Simulation summary

orthorhombic Al6Ir2CoNb2Ti in Cmmm was studied in SCAN (remark: doubtful: it includes the strain energy of another functional's geometry), where its mixing enthalpy with respect to Cmmm Ti3CoIr2Al6 and Cmmm Nb3CoIr2Al6 equals -13.52 meV per atom.